Computed values

ωB97M-V//PBE0-D3(BJ) gives gaseous MoOBr2 a spin multiplicity of the ground state of 3.
ωB97M-V//ωB97X-D3(BJ) gives gaseous RhCp(SMe2)⁻ (anion of: (cyclopentadienyl)(dimethyl sulfide)rhodium) a ground-state multiplicity of 2.
ωB97M-V//ωB97X-D3(BJ) gives gaseous ZrCp(OH) (name: (cyclopentadienyl)(hydroxo)zirconium) a ground-state multiplicity of 3.
ωB97M-V//ωB97X-D3(BJ) gives gaseous MoCl2(NCMe)2 (name: bis(acetonitrile)dichloromolybdenum) a ground-state multiplicity of 5.
ωB97M-V//PBE0-D3(BJ) predicts that gaseous B(NMe2)2 has a spin multiplicity of the ground state of 2.
ωB97M-V//ωB97X-D3(BJ) predicts that gaseous Mo(N(CH3)2)3(SiH3) (remark: a ground state's spin is unsure) has a ground-state multiplicity of 3.
ωB97M-V//ωB97X-D3(BJ) predicts that gaseous Rh(hfac)(cod)⁺ (cation of: (1,5-cyclooctadiene)(hexafluoroacetylacetonato)rhodium) has a ground-state multiplicity of 2.
ωB97M-V//ωB97X-D3(BJ) gives gaseous HfCl(NH3) (name: amminechlorohafnium) a ground-state multiplicity of 2.
ωB97M-V//ωB97X-D3(BJ) predicts that gaseous Hf(MeCp)2Me⁻ (anion of: methylbis(methylcyclopentadienyl)hafnium) has a ground-state multiplicity of 1.
ωB97M-V//ωB97X-D3(BJ) gives gaseous RhBr2⁺ (cation of: rhodium dibromide) (remark: a ground state's spin is unsure) a ground-state multiplicity of 3.
ωB97M-V//ωB97X-D3(BJ) predicts that gaseous TiMeCl2⁺ (cation of: dichloro(methyl)titanium) has a ground-state multiplicity of 1.
ωB97M-V//ωB97X-D3(BJ) predicts that gaseous Ru(PMe3) (name: (trimethylphosphine)ruthenium) has a ground-state multiplicity of 3.
ωB97M-V//ωB97X-D3(BJ) gives gaseous FeF2(CO)4⁺ (cation of: tetracarbonyldifluoroiron) (remark: a ground state's spin is unsure) a ground-state multiplicity of 6.
ωB97M-V//ωB97X-D3(BJ) gives gaseous RhMe3⁻ (anion of: trimethylrhodium) a ground-state multiplicity of 2.
ωB97M-V//ωB97X-D3(BJ) predicts that gaseous ReOF⁺ (cation of: fluorooxorhenium) has a ground-state multiplicity of 4.
ωB97M-V//ωB97X-D3(BJ) predicts that gaseous MnO (name: manganese monoxide) has a ground-state multiplicity of 6.